MACE-MPA-0 (machine-learned potential) predicts that Hf5VPd4 [Cmmm] has a Debye temperature Θ_D from the average sound velocity of 270.3 K.

DFT-HSE06 predicts that LuScIn4S8 [C2/m] (under biaxial strain of -3% in the (010) plane, other dimensions fixed) has a computed energy band gap of 0.0 eV.

DFT-r2SCAN gives CaAuO2 [C2/m] a harmonic average of the effective mass of holes over crystal directions of 0.633 m₀.

DFT-HSE06 predicts that A15 Ta3Au [Pm-3n] (+0.5% uniaxial strain along [001]) (remark: without LO-TO splitting) has a highest optical phonon frequency at Γ of 251 cm-1.

TM gives A-type Y2O3 (under 8 GPa pressure) a computed minimum direct band gap of 4.705 eV. Measurements on Y2O3 (Ia-3) at ambient pressure find a band gap of 5.6 eV (approximate).

DFT-r2SCAN predicts that TiCu [Pmma] has a D(E) averaged from about 0.2 eV below to about 0.2 eV above E_F of 0.706 states/eV per atom, a mean magnitude of the group velocity on the Fermi surface of 2.932 10⁵ m/s, a DOS spin polarization near E_F of 24.97 % and a largest single-site spin moment (m_max) of 0.660 Bohr magnetons.

DFT-PBEsol gives LuScO3 [P21/m] an average volume per atom of 12 A^3/atom.

DFT-HSE06 gives Pb2BiNbO6 [C2/m] a computed minimum direct band gap of 2.854 eV.